Simulation summary

When tetragonal Zn2GaTaN4 (zinc gallium tantalum nitride) (I-4) is calculated with HSE06, the calculated minimum direct band gap is 4.40 eV and the calculated band gap with SOC is 3.62 eV.

When rhombohedral AgTaO3 (silver tantalate) (R-3c) is calculated with TASK, the calculated direct–fundamental bandgap difference (TASK) is 0.08 eV.

We ran r2SCAN on the (10-14) surface of NaInS2 (R-3m) and found that its ionisation energy is 5.6 eV.

We ran r2SCAN, of the electrons alone, at long wavelengths on monoclinic Pb2Te3 (lead telluride) (C2/c) and found that its birefringence is 0.475 and its refractive index (RI) is 4.371.